We ran r²SCAN+rVV10 on N substituting for O in CaWO4 in I41/amd (1 in 24) and found that its net spin moment of the cell is 1 μB. When the Cr-Au compound CrAu8 in I4/mmm is calculated with PBEsol, the elastic constant C13 is 158.3 GPa, the elastic constant C33 is 187.4 GPa, the elastic constant C44 is 39.56 GPa, the largest spin moment on one atom is 3.701 μB, the Poisson's ratio (Hill average) is 0.425 and the longitudinal speed of sound in a polycrystal is 3.372 km/s.